{"compound": "monoclinic GaInO4Zn", "space_group": "P2/m", "system": "N_{O}–V_{Zn} center, ordered cation sublattice, O site of 3 In, 1 Zn neighbours (average 2.12 Å), on e⁻ capture the O site of 2 Ga, 2 Zn neighbours (average 1.99 Å), net spin 0 μB in the +3 state and 1 μB in the +2 state", "method": "r2SCAN", "remark": "it has rearranged away from the named sites; the same atoms are lower as another defect; this method missed its lab check", "transition level above valence band (+3/+2) [eV]": 0.66, "transition level below conduction band (+3/+2) [eV]": 1.13}